Computed values

| compound | symmetry | method | Ni–Te nearest-neighbor distance [Å] | Rh–Te nearest-neighbor distance [Å] |
|---|---|---|---|---|
| NiRhTe6 | R-3 | r2SCAN | 2.60 | 2.65 |